Simulation summary

compound; theory; remark; result
a-P2O5–WSe2 monolayer interface; dielectric-dependent PBE0; "a learned potential made the glass; this method failed its lab check"; computed energy gap of the insulator 8.908 eV
film of CuSe2 on GaN(10-10); DFT-r2SCAN; -; interface energy E_int 1.09 J m-2